DFT (r2SCAN) predicts that the (10-10) surface of YbCd2 (space group P63/mmc) (5.1 Å film) has an average nearest-neighbor distance of 3.061 angstrom, a film thickness t from the outermost nuclear positions of 4.027 angstrom and a shortest interatomic contact of 2.849 angstrom.